First-principles data

- monoclinic gallium oxide, selenium at the oxygen position (Se_O), O site with 4 Ga ligands, mean bond length 2.01 Å, net spin moment 0 μB when the charge is +4 and 1 μB when it is +3, metastable geometry at charge +3: DFT-r2SCAN (remark: it has rearranged away from the named sites; one charge is never the lowest (negative U); an unsure charge correction; from an extrapolated curve; such barriers missed their lab check, and real ones can be far lower) classical capture barrier from the configuration-coordinate curves (electron capture at charge +4) 0.00 eV, Marcus capture barrier (electron capture at charge +4) 0.00 eV
- ordered Hf₀.₅Zr₀.₅O₂ [No. 7], rhodium at the hafnium position (Rh_Hf), total magnetic moment 1 μB for q = -4 and 0 μB for q = -5, metastable configuration at q = -4: DD-r²SCAN (remark: it has rearranged away from the named sites; one charge is never the lowest (negative U); such barriers missed their lab check, and real ones can be far lower) classical capture barrier from the configuration-coordinate curves (electron capture at charge -4) 0.00 eV, Marcus capture barrier (electron capture at charge -4) 0.00 eV
- 4H-SiC [P63mc], Ge on Si's site next to a vacancy of Si, on the hexagonal site of Si and the hexagonal site of Si, net spin 3 μB at charge -1 and 2 μB at charge -2, in a metastable form at charge -2: DD-r²SCAN (remark: the spin is unsure; the pair isn't bound at some charges; from an extrapolated curve; such barriers missed their lab check, and real ones can be far lower) classical capture barrier from the configuration-coordinate curves (electron capture at charge -1) 0.15 eV
- α-Al2O3 [R-3c], Zn on Al's site next to interstitial H, net spin 0 μB at charge 0 and 1 μB at charge -1, in a metastable form at charge 0: HISS (remark: one charge is never the lowest (negative U); one vibration describes it poorly; from an extrapolated curve; such barriers missed their lab check, and real ones can be far lower) classical capture barrier from the configuration-coordinate curves (electron capture at charge 0) 0.42 eV, Marcus capture barrier (electron capture at charge 0) 0.24 eV
- monoclinic zirconia [No. 14], nitrogen at the oxygen position (N_O), O site with 3 Zr ligands, mean bond length 2.09 Å, net spin moment 1 μB when the charge is +2 and 0 μB when it is +1, metastable geometry at charge +1: HISS (remark: it has rearranged away from the named sites; one charge is never the lowest (negative U); the host also self-traps holes; from an extrapolated curve; such barriers missed their lab check, and real ones can be far lower) classical capture barrier from the configuration-coordinate curves (hole capture at charge +1) 0.15 eV
- beta-silicon nitride, titanium–magnesium defect pair (Ti_Si–Mg_Si), N↑ − N↓ equivalent to 1 μB at q = +1 and 0 μB at q = 0: HISS (remark: from an extrapolated curve; such barriers missed their lab check, and real ones can be far lower) classical capture barrier from the configuration-coordinate curves (hole capture at charge 0) 0.03 eV, Marcus capture barrier (hole capture at charge 0) 0.03 eV
- aluminum nitride, carbon at the aluminum position (C_Al), N↑ − N↓ equivalent to 0 μB at q = +1 and 1 μB at q = 0: DFT-HSE06 (remark: one vibration describes it poorly; from an extrapolated curve; such barriers missed their lab check, and real ones can be far lower) classical capture barrier from the configuration-coordinate curves (electron capture at charge +1) 0.14 eV, Marcus capture barrier (electron capture at charge +1) 0.01 eV, classical capture barrier from the configuration-coordinate curves (hole capture at charge 0) 2.32 eV, Marcus capture barrier (hole capture at charge 0) 0.48 eV
- gallium arsenide, oxygen at the arsenic position (O_As), N↑ − N↓ equivalent to 0 μB at q = +1 and 1 μB at q = 0: DFT-HSE06 (remark: one charge is never the lowest (negative U); such barriers missed their lab check, and real ones can be far lower) classical capture barrier from the configuration-coordinate curves (electron capture at charge +1) 0.00 eV, Marcus capture barrier (electron capture at charge +1) 0.00 eV, classical capture barrier from the configuration-coordinate curves (hole capture at charge 0) 0.32 eV, Marcus capture barrier (hole capture at charge 0) 0.30 eV
- rutile TiO2 [P42/mnm], Pd on Ti's site, net spin 1 μB at charge -1 and 2 μB at charge -2: DD-r²SCAN (remark: depends on the cell's size; the host also self-traps holes; from an extrapolated curve; such barriers missed their lab check, and real ones can be far lower) classical capture barrier from the configuration-coordinate curves (hole capture at charge -2) 0.21 eV
- wurtzite GaN [P63mc], Be on Ga's site next to Ca on Ga's site, net spin 0 μB at charge 0 and 1 μB at charge -1: DD-r²SCAN (remark: the carrier changes its orbital on the way; one vibration describes it poorly; from an extrapolated curve; such barriers missed their lab check, and real ones can be far lower) classical capture barrier from the configuration-coordinate curves (electron capture at charge 0) 0.09 eV
- monoclinic hafnium oxide [No. 14], vacancy–nitrogen defect pair (V_O–N_O), on O bonded to 4 Hf at 2.20 Å on average and O bonded to 3 Hf at 2.08 Å on average, magnetization 1 μB per cell at charge +2 and 0 μB per cell at charge +1, not the lowest-energy form at charge +2: DFT-r2SCAN (remark: one charge is never the lowest (negative U); such barriers missed their lab check, and real ones can be far lower) classical capture barrier from the configuration-coordinate curves (electron capture at charge +2) 2.19 eV
- silicon, copper–tin defect pair (Cuᵢ–Sn_Si), N↑ − N↓ equivalent to 0 μB at q = +1 and 1 μB at q = 0: DFT-HSE06 (remark: depends on the cell's size; from an extrapolated curve; such barriers missed their lab check, and real ones can be far lower) classical capture barrier from the configuration-coordinate curves (electron capture at charge +1) 0.20 eV
- α-quartz silica, fluorine–carbon defect pair (F_O–C_Si), total magnetic moment 1 μB for q = 0 and 0 μB for q = -1, metastable configuration at q = -1: DFT-HSE06 (remark: it has rearranged away from the named sites; such barriers missed their lab check, and real ones can be far lower) classical capture barrier from the configuration-coordinate curves (electron capture at charge 0) 0.05 eV, Marcus capture barrier (electron capture at charge 0) 0.05 eV
- hexagonal La2O3 [P-3m1], C on O's site, net spin 0 μB at charge +4 and 1 μB at charge +3, in a metastable form at charge +4: DFT-HSE06 (remark: one charge is never the lowest (negative U); the host also self-traps holes; such barriers missed their lab check, and real ones can be far lower) classical capture barrier from the configuration-coordinate curves (hole capture at charge +3) 0.39 eV, Marcus capture barrier (hole capture at charge +3) 0.39 eV
- bixbyite indium oxide [No. 206], tellurium at the oxygen position (Te_O), total magnetic moment 1 μB for q = +3 and 0 μB for q = +2, metastable configuration at q = +2: DFT-HSE06 (remark: it has rearranged away from the named sites; one charge is never the lowest (negative U); from an extrapolated curve; such barriers missed their lab check, and real ones can be far lower) classical capture barrier from the configuration-coordinate curves (electron capture at charge +3) 0.00 eV, Marcus capture barrier (electron capture at charge +3) 0.00 eV